Calculated properties

crystal, symmetry, functional, Re(ε) at 633 nm, absorptive part ε2 of the complex permittivity for 633 nm light
orthorhombic ordered BaGe0.5Si1.5, Fmmm, DFT-r2SCAN, -3.8, 8.8